With TPSS, we obtain for a vanadium-on-chromium substitution in NaCrSe2 [R-3m] (1/7 substitution) (remark: doubtful: it includes the strain energy of another functional's geometry) a substitution energy of -0.2 eV.

Calculations on Mg2In4SbAs [Cc] with LAK (remark: doubtful: it includes the strain energy of another functional's geometry) yield a formation energy of 0.0 eV/atom.

Calculations on Fe4Ni [C2/m] with MEAM (force field) yield a shear modulus (Hill average) of 73.32 GPa and a Young's modulus (Hill average) of 193.0 GPa.

Calculations on the (10-10) surface of 1T-LiTiS2 [P-3m1] (8.8 Å film) with GGA-PBEsol yield a surface energy of 0.7 J/m2.

With r²SCAN, we obtain for Al4AsPSb2 [Cm] a calculated band gap of 1.2 eV.

Calculations on a Sn_As^{×} center in rock-salt SnAs (supercell size: 32 atoms) with GGA-PBEsol yield a density of states within about 0.4 eV of the Fermi level of 0.374 states/eV per atom.

With PBE+D3(BJ), we obtain for an isolated sheet of InSe [R3m] (1-layer) a cleavage energy of 0.3 J/m2.

Calculations on Ga3PAsSb(010) surface [Cm] (film thickness 8.2 Å) with PBE+D3(BJ) yield a calculated smallest direct gap of 1.162 eV.